Task: estimate the DFT (r2SCAN) result for SrZn2O3 in Immm.
Answer: electric field gradient Vzz at Sr 1.57 ×10²¹ V/m², EFG asymmetry parameter η at the Sr site 0.03, magnitude of CQ(Sr) 11.6 MHz, highest Sr NQR frequency 1.94 MHz, electric field gradient Vzz at Zn -2.77 ×10²¹ V/m² and EFG asymmetry parameter η at the Zn site 0.65

Task: estimate the r²SCAN+rVV10 result for RbPaOCl4 in C2/m.
Answer: electric field gradient Vzz at O 1.36 ×10²¹ V/m², EFG asymmetry parameter η at the O site 0.24, magnitude of CQ(O) 0.844 MHz and highest O NQR frequency 0.250 MHz

Task: estimate the DFT (r2SCAN) result for bismuth metasilicate (Bi2SiO5) in C2/c.
Answer: electric field gradient Vzz at Si -0.79 ×10²¹ V/m² and EFG asymmetry parameter η at the Si site 0.15

Q: What does DFT (r2SCAN) give for CaZn6Al in P4/mmm?
A: The electric field gradient Vzz at Ca is 1.22 ×10²¹ V/m², the EFG asymmetry parameter η at the Ca site is 0.00, the magnitude of CQ(Ca) is 1.20 MHz, the highest Ca NQR frequency is 0.257 MHz, the electric field gradient Vzz at Al is 1.11 ×10²¹ V/m² and the EFG asymmetry parameter η at the Al site is 0.00.

Q: What does r²SCAN+rVV10 give for Ba2RhInN in P4/mmm?
A: The electric field gradient Vzz at Ba is -17.4 ×10²¹ V/m², the EFG asymmetry parameter η at the Ba site is 0.31, the magnitude of CQ(Ba) is 99.2 MHz, the highest Ba NQR frequency is 50.4 MHz, the electric field gradient Vzz at Rh is -14.8 ×10²¹ V/m² and the EFG asymmetry parameter η at the Rh site is 0.00.

Task: estimate the DFT (r2SCAN) result for Sc2ZrInO in P4/mmm.
Answer: electric field gradient Vzz at Sc 3.32 ×10²¹ V/m², EFG asymmetry parameter η at the Sc site 0.63, magnitude of CQ(Sc) 17.7 MHz, highest Sc NQR frequency 3.63 MHz, electric field gradient Vzz at Zr -1.16 ×10²¹ V/m² and EFG asymmetry parameter η at the Zr site 0.00

Task: estimate the DFT (r2SCAN) result for HgGeTeO6 in P312.
Answer: electric field gradient Vzz at O -11.3 ×10²¹ V/m², EFG asymmetry parameter η at the O site 0.69, magnitude of CQ(O) 7.00 MHz and highest O NQR frequency 1.95 MHz

Q: What does DFT (r2SCAN) give for Zr2NbIn in P4/mmm?
A: The electric field gradient Vzz at Zr is 2.47 ×10²¹ V/m², the EFG asymmetry parameter η at the Zr site is 0.00, the magnitude of CQ(Zr) is 10.5 MHz, the highest Zr NQR frequency is 3.16 MHz, the electric field gradient Vzz at Nb is 8.37 ×10²¹ V/m² and the EFG asymmetry parameter η at the Nb site is 0.00.